Computed values

Formula; Symmetry; Functional; Density [g/cm³]; Energy above competing phases [meV/atom]; Cohesive energy [eV/atom]; States at Fermi level [per eV per atom]
Pd3Ge; I4/mcm, tetragonal; r2SCAN+rVV10; 11.08; 15; 4.78; 0.15